Q: What does r²SCAN+rVV10 give for BaTiN2 (barium titanium nitride) [P2_1/c]?
A: The volume is 17.7 Å³ per atom.

Task: estimate the r2SCAN meta-GGA result for Ca<sub>7</sub>La<sub>16</sub>BeSn<sub>8</sub>O<sub>48</sub> [No. 1].
Answer: volume 14.3 Å³ per atom

Task: estimate the r²SCAN+rVV10 result for AgInGa<sub>4</sub>Se<sub>8</sub> [No. 1].
Answer: volume 25.3 Å³ per atom

Task: estimate the r²SCAN+U result for orthorhombic terbium chromite.
Answer: volume 11.0 Å³ per atom